At the DFT (r2SCAN) level, MoSiC2 (P63mc) shows a density of states N(E) averaged over approximately EF ± 0.4 eV of 0.472 states/eV per atom.